First-principles data

| compound | space group | case | functional | result |
|---|---|---|---|---|
| HgPbZn8Se6Te4 | No. 5 | - | DFT-HSE06 | V/N 27.4 Å³ per atom |
| FeNi2B | Pnma | +0.5% biaxial strain in the (001) plane | DFT (LDA) | magnetic moment 0.66 Bohr magnetons per atom |
| Hf2Pt2S6TeSe | No. 1 | with the lattice vectors of Ti2Pt2S6TeSe | r²SCAN+D3(BJ) | mean NN distance 2.433 Å; mean first-shell distance at the Hf site 2.518 Å |
| titanium cobalt boride (TiCo3B2) | No. 191 | - | DFT-HSE06 | calculated electronic band gap 0.00 eV |